First-principles data

dissociation of adsorbed TiF4 into adsorbed TiF3 and F on the H-covered, Al-terminated Al3Ti(110) surface (17.1 H nm⁻²), slab cell with a surface area of 1.4 nm² by rev-vdW-DF2 (remark: the layer rearranges into a higher form than its reference, and a lower one may exist; the search may have missed a lower arrangement of the layer) => r(Ti···F) of the scissile bond in the transition structure 3.75 Å, absolute value of the transition-state imaginary frequency, frozen slab 54 cm⁻¹, transition-state net Bader charge of the adsorbate -2.14 e, ΔE_ZPE‡ for the forward reaction -0.02 eV